Calculated properties

According to scalar-relativistic r2SCAN, an isolated pair of neutral Ga and Au atoms (lowest electronic state found, spin-unrestricted) has an excess of α over β electrons at an interatomic distance of 1.4 Å of 0.00, an excess of α over β electrons at an interatomic distance of 1.5 Å of 0.00, an excess of α over β electrons at an interatomic distance of 1.6 Å of 0.00, an excess of α over β electrons at an interatomic distance of 1.8 Å of 0.00, an excess of α over β electrons at an interatomic distance of 2 Å of 0.00 and an excess of α over β electrons at an interatomic distance of 2.2 Å of 0.00.
According to r2SCAN+rVV10, the reaction SiH3CH3(g) → SiH2CH3* + H* (dissociative adsorption; SiH2CH3 goes to the C atom and H to the Si atom) at an atom of a step's edge and the lower terrace's nearest (bare Si and bare C) on otherwise hydrogen-terminated 4H-SiC(000-1) surface with steps one bilayer high (2.62 nm² surface cell) has a d(Si-C) of the new bond, product of 1.93 angstrom and a d(H-Si) of the new bond, product of 1.48 angstrom.
According to HSE06 hybrid DFT, Re_Mo point defect in suspended monolayer 2H-MoSe2 (remark: a hybrid suits the metal reservoir poorly; not checked against measurements) has a ΔH_f(q = 0) vs hcp Re and bcc Mo of 1.76 eV.
At the r2SCAN meta-GGA level, Si3N4 (silicon nitride) in P63/m (structure type β-Si3N4, tensile axis ∥ [2-1-10], other σ_ij = 0) shows a true stress at 23.8% elongation of 19.7 GPa and a true stress at 25% elongation of 14.0 GPa.